First-principles data

gaseous CuF2⁺, triplet, cation of: copper difluoride by ωB97M-V//ωB97X-D3(BJ) (remark: the singlet is spin-contaminated, so the true gap is probably about twice this; a ground state's spin is unsure) => electronic energy of the singlet relative to the triplet 0.21 eV